Calculated properties

GGA-PBE predicts that the MoW2 (010) surface (Fmmm) (slab thickness = 6.8 Å) has a surface energy γ of 3.2 J/m².

PBE+D3(BJ) gives PtS2Se2Sn (C2/m) a formation energy from the elements of -0.4 eV/atom.

HSE06 predicts that the GaSb (110) surface (slab thickness = 4.4 Å) has an ionization energy of 5.3 eV. Experiment gives it an ionisation energy of 4.76 eV (single crystal, (110) face, photoelectric threshold).

HSE06@PBE gives an isolated sheet of Ga2In2Se3Te (Pm) (1-layer slab) (remark: doubtful) an ionization energy of 5.7 eV.

r²SCAN+D3(BJ) predicts that the NSr2 (11-20) surface (R-3m) (slab thickness = 3.8 Å) (remark: doubtful) has an electronic DOS in a window of about ±0.2 eV centered on the Fermi energy of 0.321 states/eV per atom.

GGA-PBEsol predicts that hieratite (F6K2Si) has a length of lattice vector a of 8.072 Å, a ρ_calc of 2.781 g cm⁻³, a mean nearest-neighbor separation of 1.965 Å and a shortest interatomic distance d_min of 1.705 Å. In experiments on F6K2Si (Fm-3m), a = 8.19 Å (J1_1 (K2PtCl6 type), diffraction) and the density is 2.665 g/cm³ (cubic, 290 K).

HSE06 gives the (010) surface of Sn3SeTe2 (C2/m) (13.1 Å film) a calculated energy gap of 0.9 eV.

r²SCAN+rVV10 gives Al2O5P (P-1) (remark: doubtful: it includes the strain energy of another functional's geometry) a formation energy from the elements of -2.8 eV/atom.